DFT results

| compound | space group | system | functional | remark | difference in energy of adsorption (C minus O) at the GGA-RPBE level [eV] |
|---|---|---|---|---|---|
| NbW5 | No. 65 | - | RPBE | +2.47 eV and +2.68 eV on other faces | 2.43 |
| HfBi | Cmcm | (010) surface | RPBE | - | 2.81 |